When the Cl_C defect in carbon (C) (Fd-3m, no. 227) is calculated with HSE06, the shortest Cl–C bond length, q = +2 is 1.74 Å, the Cl off-site displacement, q = +2 is 0.17 Å, the shortest Cl–C bond length, q = +1 is 1.74 Å, the Cl off-site displacement, q = +1 is 0.33 Å, the shortest Cl–C bond length, q = 0 is 1.72 Å and the Cl off-site displacement, q = 0 is 0.34 Å.